DFT results

We ran HSE06 hybrid DFT on a Zr substitutional on Ta (next to 7 Mo and 7 Ta) in rhombohedral Mo2Ta3 [R-3m, #166] (site fraction 1/21) (remark: doubtful: it includes the strain energy of another functional's geometry) and found that its substitution energy E_sub is 0.77 eV.
We ran r2SCAN+SOC on Al substituting for Zn in NbPt9Zn2 [P4/mmm] (1 in 4) (remark: doubtful: it includes the strain energy of another functional's geometry) and found that its substitution energy E_sub is -1.38 eV.
We ran HSE06 hybrid DFT on a P substitutional on C in trigonal CV2 [P-3m1, #164] (site fraction 1/9) (remark: doubtful: it includes the strain energy of another functional's geometry) and found that its substitution energy E_sub is 1.94 eV.
When an In substitutional on Ni in tetragonal NiPdGe [P4/nmm, #129] (site fraction 1/8) is calculated with r2SCAN meta-GGA, the substitution energy E_sub is 2.82 eV.
We ran PET-OMat-S (machine-learned potential) on a Sn substitutional on Fe in cubic GaCo2Fe [Fm-3m, #225] (site fraction 1/8) and found that its substitution energy E_sub is 1.07 eV.
When Sn substituting for Sb in LiCu2SbSe4 [I-42m] (1 in 4) is calculated with AM05 (remark: doubtful: it includes the strain energy of another functional's geometry), the substitution energy E_sub is -0.81 eV.
We ran r2SCAN+SOC on a Ge substitutional on In in cubic InTi3 [Pm-3m, #221] (site fraction 1/8) and found that its substitution energy E_sub is -0.85 eV.
When Hg substituting for In (6-fold site) in Sr2In [P31m] (1 in 9) is calculated with MACE-MPA-0 (machine-learned potential) (remark: doubtful: it relaxed to a cell whose proportions differ from the given one's by over 8%), the substitution energy E_sub is -0.17 eV.